1. rhombohedral HgS3Te2Zn4 (R3m): SevenNet-l3i5 (machine-learned potential) shear modulus (Hill average) 18.28 GPa, Young's modulus (Hill average) 49.07 GPa, elastic constant C11 75.26 GPa, elastic constant C12 43.00 GPa, elastic constant C13 34.50 GPa, elastic constant C33 91.08 GPa
2. cubic Mo13Nb3 (Pm-3m): DFT-r2SCAN shear modulus (Hill average) 119.2 GPa, Young's modulus (Hill average) 309.4 GPa, elastic constant C11 478.1 GPa, elastic constant C12 143.3 GPa, elastic constant C44 94.72 GPa, Poisson's ratio (Hill average) 0.298
3. monoclinic Ga2In2N5Sc (Cm): DFT-r2SCAN shear modulus (Hill average) 65.15 GPa, Young's modulus (Hill average) 172.0 GPa, Poisson's ratio (Hill average) 0.320, longitudinal speed of sound in a polycrystal 6.446 km/s, transverse speed of sound in a polycrystal 3.315 km/s, elastic Debye temperature 463.5 K
4. orthorhombic BaGaIn2 (Amm2): PET-OMAD-S (machine-learned potential) (remark: doubtful: the cell is unstable against strain in DFT) shear modulus (Hill average) 10.38 GPa, Young's modulus (Hill average) 28.55 GPa, Poisson's ratio (Hill average) 0.375, longitudinal speed of sound in a polycrystal 2.802 km/s, transverse speed of sound in a polycrystal 1.251 km/s, elastic Debye temperature 139.5 K